| compound | system | method | remark | zero-point energy [eV] |
|---|---|---|---|---|
| gaseous ReH3⁻ | quartet, anion of: rhenium trihydride | ωB97X-D3(BJ) | the ion may have a lower form | 0.435 |